Computed values

## Hf4SSe5Te2 [P3m1, trigonal]
GGA-PBE results
remark: doubtful: it includes the strain energy of another functional's geometry
formation energy from the elements: -1.28 eV per atom

## VSn3S7Se [P3m1, trigonal]
rev-vdW-DF2 results
formation energy from the elements: -0.55 eV per atom

## NiCr2O4 [Fd-3m]
rSCAN results
remark: doubtful: it includes the strain energy of another functional's geometry
formation energy from the elements: -2.00 eV per atom
expt.: formation enthalpy -1375.7 kJ/mol (cubic, 298 K)

## Rb2SrSnBr6 [P21/c, monoclinic]
GGA-PBE results
formation energy from the elements: -1.70 eV per atom

## BaSrHf2Ag4Bi4 [R3m]
PET-OMat-S (machine-learned potential) results
formation energy from the elements: -0.10 eV per atom

## Zr3Mo3C4Si2 [P-3m1]
revPBE results
remark: doubtful: it includes the strain energy of another functional's geometry
formation energy from the elements: -0.51 eV per atom

## ordered Sn0.75Ge0.25Se [Cm, monoclinic]
SevenNet-l3i5 (machine-learned potential) results
remark: doubtful: it includes the strain energy of another functional's geometry
formation energy from the elements: -0.37 eV per atom

## ordered In0.4Ga0.6As [R3m, rhombohedral]
PW91 results
formation energy from the elements: -0.30 eV per atom

## TiCrP4 [Pnnm, orthorhombic]
GGA-PBE results
formation energy from the elements: -0.49 eV per atom

## NbWS2Se2 [P3m1]
MS2 results
remark: doubtful: it includes the strain energy of another functional's geometry
formation energy from the elements: -0.83 eV per atom

## ScTiN2 [P4/mmm], P4/mmm order with 22% unlike pairs
GGA-PBEsol results
formation energy from the elements: -2.00 eV per atom

## TaNbO4 [Cmmm]
GGA-PBE results
remark: doubtful: it includes the strain energy of another functional's geometry
formation energy from the elements: -2.60 eV per atom

## PtSiCSn [R3m, rhombohedral]
GGA-PBE results
remark: doubtful: it includes the strain energy of another functional's geometry
formation energy from the elements: 0.23 eV per atom

## BN [Fmm2]
LDA results
formation energy from the elements: -1.55 eV per atom
expt.: BN (phase not stated): formation enthalpy -254.1 kJ/mol (298 K)

## TiMoCSi [R3m, rhombohedral]
PET-OMat-S (machine-learned potential) results
formation energy from the elements: -0.44 eV per atom

## MoGeSi [P4mm, tetragonal]
r²SCAN results
remark: doubtful: it includes the strain energy of another functional's geometry
formation energy from the elements: -0.27 eV per atom